First-principles data

Compound & Space group & Method & Result \\
\hline
NbSnO4 & Cm & r²SCAN shifted to the HSE06 gap & refractive index in the long-wavelength limit 2.33; high-frequency relative permittivity 5.44; real refractive index (589 nm) 2.49; zero-frequency electronic birefringence Δn(0) 0.034; refractive-index anisotropy at 589 nm 0.039; direct absorption edge (α = 1 μm⁻¹) 2.34 eV \\
Sn4ZnIr3Ba2 & P-4m2 & r2SCAN & formation energy -0.44 eV atom⁻¹ \\
Pt2Sc2Sr & I4/mmm & r2SCAN & CIELAB lightness L* 76; CIE 1976 a* coordinate 2; b* (CIELAB color) 18; chroma C* 18 \\
lanthanum ytterbium oxide perovskite & - & r2SCAN & calculated E_g (direct) 0.71 eV; calculated E_g (with SOC) 0.60 eV \\
ordered VFe2Ge0.5Si0.5 & P4/mmm & r2SCAN & N_3d(E_F) of V in states/(eV·V atom) 0.41; N_3d(E_F) of Fe in states/(eV·Fe atom) 0.38; N_4s(E_F) of Ge in states/(eV·Ge atom) 0.009; N_4p(E_F) of Ge in states/(eV·Ge atom) 0.10; N_3p(E_F) of Si in states/(eV·Si atom) 0.11 \\
Tl3Se2S & Immm & r²SCAN+rVV10 & average Tl Bader charge 0.69 e; average Se Bader charge -0.62 e; average S Bader charge -0.81 e \\
C15H11BrN2O & P-1 & r²SCAN+rVV10 shifted to the HSE06 gap & direct absorption edge (α = 1 μm⁻¹) 3.82 eV; calculated blueshift of the absorption onset from the bandgap 0.09 eV; direct absorption edge (α = 10 μm⁻¹) 3.86 eV; direct contribution to the absorption coefficient at 589 nm 0.00 per μm; maximum theoretical PV efficiency for a 0.5-micrometer-thick absorber (direct absorption only) 0.2 % \\
La3Ba2Te6 & C2/m & r²SCAN+rVV10 & ρλ along the worst axis 55.5 ×10⁻¹⁶ Ω m² \\
AgY2 & Pnma & r2SCAN & bare plasma frequency ω_pl 1.97 eV; Fermi velocity v_F (rms) 2.15 ×10⁵ m/s; interconnect figure of merit ρλ 30.8 ×10⁻¹⁶ Ω m²; ω_p,min 1.80 eV; maximum Drude plasma frequency 2.26 eV; ρλ product along the best axis 22.9 ×10⁻¹⁶ Ω m² \\
PtCo2Cr & P4/mmm & r2SCAN & absolute local spin moment on Cr including SOC 3.04 μB; absolute local spin moment on Co including SOC 1.65 μB; total spin magnetic moment with spin-orbit coupling 0.12 μB per formula unit \\
C14H6N2O4 & P-1 & r²SCAN+rVV10 & average C Bader charge 0.42 e; average H Bader charge 0.26 e; average O Bader charge -1.21 e; average N Bader charge -1.34 e \\
Bi2GaIn6 & Amm2 & r²SCAN+rVV10 & average volume per atom 27.5 Å3/atom \\